formula, symmetry, system, method, remark, result
BaGa2HgPt, I-4m2, -, r2SCAN, -, formation energy -0.55 eV atom⁻¹
HfO6TaV, P42nm, -, r2SCAN, -, largest atomic spin magnetic moment 1.826 μ_B
Co5PtPdNi3, Amm2, -, WC, -, DOS near E_F (about ±0.2 eV) 1.082 states/eV per atom; electron spin polarization in an energy window around E_F -72.55 %; largest atomic spin magnetic moment 1.764 μ_B
GeHgLi2S2Se2, Fmm2, -, BEEF-vdW, -, atomic volume 23.8 A^3/atom
Ba3SrIr2O9, P-3m1, -, PBEsol, -, formation energy -1.92 eV atom⁻¹
K2Sb2Se3Te, P1, -, B3LYP, -, calculated band gap 2.21 eV
Nb6PdW, I4/mmm, -, SevenNet-0 (machine-learned potential), without LO-TO splitting, highest optical phonon frequency at Γ 192 cm⁻¹
α-BW, I41/amd, "+4.5% uniaxial strain along [100], other dimensions held", PBEsol, -, optical reflectance for 589 nm light 62.86 %; refractive index at 589 nm 3.550; imaginary refractive index (589 nm) 4.187; refractive index at 193 nm 2.107; imaginary refractive index (193 nm) 2.506
UCoP2, P4/nmm, +2% uniaxial strain along [001], MGGAC, -, DOS near E_F (about ±0.2 eV) 0.664 states/eV per atom; electron spin polarization in an energy window around E_F 69.22 %; largest atomic spin magnetic moment 1.972 μ_B
Hg2Cd3S4Te, R3m, +0.75% biaxial strain in the (10-10) plane, Stillinger-Weber (force field), -, E_strain 0.983 meV/atom; avg. in-plane stress (+ = tension) 0.791 GPa
Ca3ZnTaNbO9, P3m1, -, evGW0@r²SCAN, -, calculated band gap 5.41 eV
AlBiTe, Cmc21, -, rSCAN, -, calculated band gap 0.00 eV